Computed values

According to GGA-PBEsol, Cd substituting for In in Mn3Pd4In (I4/mmm) (1 in 4) has a length of lattice vector a of 4.012 Å, a cell parameter along the c axis of 14.64 Å, a ⟨d⟩ from the doped site to its 12 NNs of 2.790 Å and a volume change per atom of -0.140 %.

At the rVV10 level, a nanosheet of CoO8Cl2 (R-3) (1-layer) shows a cleaving energy of 0.2 J/m².